{"compound": "Ca₂PdZn₂", "space_group": "Immm, No. 71", "method": "PET-OMat-S (machine-learned potential)", "remark": "without LO-TO splitting", "highest-frequency Γ mode without LO–TO splitting [cm-1]": 207}